{"formula": "Mo3PtS7Te", "sg": "P3m1", "xc": "LDA (VWN)", "density of states within about 0.4 eV of the Fermi level [states/eV per atom]": 0.270}
{"formula": "Zn3Al", "sg": "P-1, #2", "xc": "vdW-DF3-opt1", "density of states within about 0.4 eV of the Fermi level [states/eV per atom]": 0.285}
{"formula": "Ta5Nb3AlGaGe2", "sg": "P1, #1", "xc": "HSE06", "density of states within about 0.4 eV of the Fermi level [states/eV per atom]": 0.468, "energy of mixing from Ta8AlGaGe2 and Nb8AlGaGe2 in the P422 structure [meV/atom]": -3.079}
{"formula": "Ta4ZrVN6", "sg": "P-6, #174", "xc": "rMS-RPBEl", "density of states within about 0.4 eV of the Fermi level [states/eV per atom]": 0.167}
{"formula": "IrRuO4", "sg": "Cmmm, #65", "case": "1 + 1 superlattice", "xc": "HSE06", "density of states within about 0.4 eV of the Fermi level [states/eV per atom]": 0.298}
{"formula": "titanium monosilicide", "sg": "P21/m, #11", "xc": "r²SCAN", "density of states within about 0.4 eV of the Fermi level [states/eV per atom]": 0.438}
{"formula": "Ba4Ga4Al3Si", "sg": "I-42m, #121", "xc": "r²SCAN", "remark": "doubtful", "density of states within about 0.4 eV of the Fermi level [states/eV per atom]": 0.385, "energy of mixing from BaGaAl and BaGaSi in the P4/nmm structure [meV/atom]": 17.95}
{"formula": "Pt10GaSn", "sg": "P-1, #2", "xc": "SCAN+rVV10", "density of states within about 0.4 eV of the Fermi level [states/eV per atom]": 0.785}
{"formula": "Sn3Pb", "sg": "Pm-3m, #221", "xc": "WC", "remark": "doubtful", "density of states within about 0.4 eV of the Fermi level [states/eV per atom]": 0.472}
{"formula": "Ti2Mo2Se5Te3", "sg": "P3m1, #156", "xc": "rVV10", "density of states within about 0.4 eV of the Fermi level [states/eV per atom]": 0.429}
{"formula": "Ca2O2BrCl2", "sg": "C2/m, #12", "xc": "r²SCAN", "density of states within about 0.4 eV of the Fermi level [states/eV per atom]": 0.343, "highest zone-centre vibration of the computed cell [cm⁻¹]": 1074}
{"formula": "In6N2PAs3", "sg": "P3m1, #156", "xc": "HSE06", "density of states within about 0.4 eV of the Fermi level [states/eV per atom]": 0.064}
{"formula": "TiPd2Zn", "sg": "I4/mmm", "xc": "r²SCAN", "density of states within about 0.4 eV of the Fermi level [states/eV per atom]": 0.719, "shear modulus (Hill average) [GPa]": 60.11, "Young's modulus (Hill average) [GPa]": 161.6, "highest zone-centre vibration of the computed cell [cm⁻¹]": 270.5, "Poisson's ratio (Hill average)": 0.344}
{"formula": "MgMoSe4", "sg": "C2/c, #15", "case": "-1.5% biaxial strain in the (010) plane", "xc": "rMS-RPBEl", "density of states within about 0.4 eV of the Fermi level [states/eV per atom]": 0.394}
{"formula": "Zr3C2Si", "sg": "P63/mmc", "xc": "r²SCAN", "density of states within about 0.4 eV of the Fermi level [states/eV per atom]": 0.277}
{"formula": "Ni2AgAl3", "sg": "P2/m", "xc": "LDA", "density of states within about 0.4 eV of the Fermi level [states/eV per atom]": 0.318}
{"formula": "Sc3RhZn2", "sg": "P4/mmm", "xc": "WC", "density of states within about 0.4 eV of the Fermi level [states/eV per atom]": 0.720}
{"formula": "Ta6TiVCo4", "sg": "Amm2, #38", "xc": "HSE06", "density of states within about 0.4 eV of the Fermi level [states/eV per atom]": 0.657, "highest zone-centre vibration of the computed cell [cm⁻¹]": 330.2}
{"formula": "SnGe8Pb3", "sg": "Pmm2, #25", "case": "at 1.5 GPa", "xc": "LDA", "density of states within about 0.4 eV of the Fermi level [states/eV per atom]": 0.169}
{"formula": "Ti2ZnSn", "sg": "C2/m, #12", "xc": "SG4", "density of states within about 0.4 eV of the Fermi level [states/eV per atom]": 0.805}
{"formula": "NbWRu6Si4", "sg": "I4/mmm", "case": "+1% uniaxial strain along [001], other dimensions held", "xc": "HISS", "density of states within about 0.4 eV of the Fermi level [states/eV per atom]": 0.321}
{"formula": "VZnSe2", "sg": "P-4m2, #115", "xc": "MS-B86bl", "density of states within about 0.4 eV of the Fermi level [states/eV per atom]": 0.468, "largest spin moment on one atom [μB]": 2.524}
{"formula": "CsCl-type ScRu", "xc": "HSE06", "density of states within about 0.4 eV of the Fermi level [states/eV per atom]": 0.505}
{"formula": "FePtNi2N", "sg": "P4/mmm", "xc": "rev-vdW-DF2+SOC", "remark": "not the ground state", "density of states within about 0.4 eV of the Fermi level [states/eV per atom]": 1.050, "largest spin moment on one atom [μB]": 2.525, "largest orbital moment on one atom, in size [μB]": 0.090}